DFT results

## monoclinic HfO$_2$, In$_\text{Hf}$–N$_\text{O}$ pair, charge +1, spin 1/2, on the O site with 3 Hf at a mean 2.08 Å, about C1 symmetry, nucleus: N with 1 O at 1.39 Å and 2 Hf at 2.14 to 2.25 Å, part of the defect and with the most spin
PBEsol on HSE06 geometries results
isotropic part of the nitrogen-14 hyperfine tensor: 21.6 MHz
axial part b of the ¹⁴N hyperfine interaction (A∥ = a$_{iso}$ + 2b): 35.9 MHz
¹⁴N nuclear quadrupole coupling constant: -6.62 MHz
spin density integrated over the atom's Voronoi cell: 0.704 electrons